DFT results

formula, space group, functional, bulk modulus [GPa]
tetragonal As4BeGe2Zn, "I-4, no. 82", r2SCAN, 75
hexagonal Cu3La, "P63/mmc, no. 194", PBEsol, 79
V3Mo4, I4/mmm, PBEsol, 249
InSeS, Cm, rVV10, 36